Computed values

According to r2SCAN-D4//ωB97X-D3(BJ), the gas-phase dissociative ionization e⁻ + Zn(OH)(dmap) → Zn(OH)⁺ + dmap + 2 e⁻ (dmap: 1-dimethylamino-2-propoxo) (remark: not checked against measurements) has a thermochemical threshold energy at 0 K of 12.75 eV.